- SrCsAs (No. 129): PET-OMAD-S (machine-learned potential) formation energy from the elements -0.82 eV/atom
- TiWSi (No. 59), lattice fixed to that of WMoSi: HISS+SOC density of states N(E) averaged over approximately EF ± 0.2 eV 0.316 states/eV per atom